| compound | system | functional | net atomic charge of Li from Bader analysis, defect charge state -1 [e] |
|---|---|---|---|
| galena (PbS) | substitutional Li impurity at the Pb site (LiPb) | r2SCAN+rVV10 | 0.91 |